At the LAK level, trigonal NiAl8MoTa2 (space group P3m1, no. 156) (remark: doubtful: it includes the strain energy of another functional's geometry) shows an enthalpy of formation of -0.3 eV/atom.
According to r²SCAN, tetragonal AlAgZr2 (space group I4/mmm, no. 139) has an enthalpy of formation of -0.2 eV/atom.